Computed values

the reaction AlH(Cp)* → Al(Cp)* + H* on Al/Co-terminated CoAl(110) was studied in rev-vdW-DF2, where its Al-H separation at the saddle point for the dissociating bond equals 2.36 angstrom, its imaginary frequency of the transition state (magnitude, rigid slab) equals 246 cm^-1, its q_ads(TS), net Bader charge equals -0.35 e and its zero-point energy contribution to the forward activation barrier equals -0.02 eV.
surface decomposition of AlH2I* to AlHI* + H* on the Al termination of Al3Ta(110) was studied in rev-vdW-DF2, where its Al-H separation at the saddle point for the dissociating bond equals 2.47 angstrom, its imaginary frequency of the transition state (magnitude, rigid slab) equals 346 cm^-1, its q_ads(TS), net Bader charge equals -0.99 e and its zero-point energy contribution to the forward activation barrier equals -0.09 eV.
AlH3(N(CH3)3)(ads) → AlH2(N(CH3)3)(ads) + H(ads) on Al3Ti(110) (Al-terminated) was studied in rev-vdW-DF2, where its Al-H separation at the saddle point for the dissociating bond equals 2.17 angstrom, its imaginary frequency of the transition state (magnitude, rigid slab) equals 317 cm^-1, its q_ads(TS), net Bader charge equals -1.22 e and its zero-point energy contribution to the forward activation barrier equals -0.06 eV.